DFT results

| Compound | Space group | System | Functional | Result |
|---|---|---|---|---|
| CaNiCu2 | R-3m | - | DFT (r2SCAN) | a-axis resistivity at 300 K 16 μΩ-cm; resistivity ρ_c at T = 300 K 17 μΩ-cm |
| Ba2GeSe4 | P21/m | electrons | HSE06 + spin-orbit coupling | Seebeck coefficient α for a doping density of 1e+18/cm³ at 300 K -432 μV K⁻¹; Seebeck coefficient α for a doping density of 1e+19/cm³ at 300 K -246 μV K⁻¹; Seebeck coefficient α for a doping density of 1e+20/cm³ at 300 K -116 μV K⁻¹; Seebeck coefficient α for a doping density of 1e+21/cm³ at 300 K -23 μV K⁻¹ |
| BaSrNF | No. 160 | - | DFT (r2SCAN) | one-dimensional r.m.s. amplitude of vibration of barium atoms at 298 K 0.098 angstrom; one-dimensional r.m.s. amplitude of vibration of strontium atoms at 298 K 0.097 angstrom; one-dimensional r.m.s. amplitude of vibration of nitrogen atoms at 298 K 0.106 angstrom; one-dimensional r.m.s. amplitude of vibration of fluorine atoms at 298 K 0.141 angstrom |
| Na2CuScF7 | Pnma | at 300 K | DFT (r2SCAN) | phonon frequency at which cumulative κ_lat reaches 50% of the total 54 cm^-1; phonon frequency at which cumulative κ_lat reaches 90% of the total 267 cm^-1 |